Simulation summary

According to CCSD(T) with measured sublimation enthalpies, the reaction RhH(CO)4(g) + 9/4 O2(g) → Rh(s) + 4 CO2(g) + 1/2 H2O(g) has a reaction enthalpy at 298 K of -11.86 eV.

At the ωB97M(2) with measured sublimation enthalpies and rev-vdW-DF2's formation energy of the solid level, the reaction Ta(N(CH3)2)5(g) + 2/3 Si3H8(g) → TaSi2(s) + 5 CH3NCH2(g) + 31/6 H2(g) (remark: the same calculation in ωB97M-V missed its lab check) shows a reaction enthalpy at 298 K of 4.70 eV.

At the CCSD(T) with measured sublimation enthalpies and rev-vdW-DF2's formation energy of the solid level, the reaction 3 Mo(CO)6(g) + 1/3 Si3H8(g) → Mo3Si(s) + 18 CO(g) + 4/3 H2(g) shows a reaction enthalpy at 298 K of 6.11 eV.

According to CCSD(T) with measured sublimation enthalpies, the reaction MoOCl4(g) + 3 HCOOH(g) → Mo(s) + 3 CO2(g) + 4 HCl(g) + H2O(g) has a reaction enthalpy at 298 K of -1.29 eV.

At the ωB97M-V with measured sublimation enthalpies level, the reaction Ir(acac)(CO)2(g) + 3/2 O2(g) → Ir(s) + 7 CO(g) + 7/2 H2(g) (acac: acetylacetonate) (remark: this method missed its lab check) shows a reaction enthalpy at 298 K of -0.93 eV.

According to ωB97M-V with measured sublimation enthalpies, the reaction Ru(C2H5)Cp(CO)2(g) + 16/3 O3(g) → Ru(s) + 9 CO2(g) + 5 H2(g) (remark: this method missed its lab check) has a reaction enthalpy at 298 K of -44.09 eV.

According to ωB97M(2) with measured sublimation enthalpies and rev-vdW-DF2's formation energy of the solid, the reaction WOF4(g) + 5 SiH2Cl2(g) → WSi2(s) + 2 SiF2(g) + SiO(g) + 10 HCl(g) (remark: the same calculation in ωB97M-V missed its lab check) has a reaction enthalpy at 298 K of 7.37 eV.

At the ωB97M-V with measured sublimation enthalpies and rev-vdW-DF2's formation energy of the solid level, the reaction Ir(EtCp)(cod)(g) + Al(C2H5)3(g) → IrAl(s) + cyclo[C(CCH2)CHCHCHCH](g) + 7 C2H4(g) + H2(g) (cod: 1,5-cyclooctadiene) (remark: this method missed its lab check) shows a reaction enthalpy at 298 K of 5.01 eV.

At the ωB97M(2) with measured sublimation enthalpies and rev-vdW-DF2's formation energy of the solid level, the reaction 2 Ru(C6H6)(chd)(g) + 6 SiH3Cl(g) → Ru2Si3(s) + 2 C6H6(g) + 3 SiCl2(g) + 6 C2H2(g) + 11 H2(g) (chd: 1,3-cyclohexadiene) (remark: the same calculation in ωB97M-V missed its lab check) shows a reaction enthalpy at 298 K of 12.71 eV.

At the CCSD(T) with measured sublimation enthalpies and rev-vdW-DF2's formation energy of the solid level, the reaction Ti(N(CH3)2)3Cp(g) + Si2Cl6(g) + 4 H2(g) → TiSi2(s) + 3 CH3NCH2(g) + 5/2 C2H4(g) + 6 HCl(g) shows a reaction enthalpy at 298 K of 7.84 eV.

According to ωB97M-V with measured sublimation enthalpies and rev-vdW-DF2's formation energy of the solid, the reaction 3 Al(CH3)3(g) + TiI4(g) → Al3Ti(s) + 5/2 C2H6(g) + 4 CH3I(g) (remark: this method missed its lab check) has a reaction enthalpy at 298 K of 1.00 eV.

At the CCSD(T) with measured sublimation enthalpies and rev-vdW-DF2's formation energy of the solid level, the reaction 3 Ir(EtCp)(cod)(g) + 5 SiH4(g) → Ir3Si5(s) + 3 cyclo[C(CHCH3)CHCHCHCH](g) + 3 CHCCCH(g) + 6 C2H2(g) + 41/2 H2(g) (cod: 1,5-cyclooctadiene) shows a reaction enthalpy at 298 K of 24.05 eV.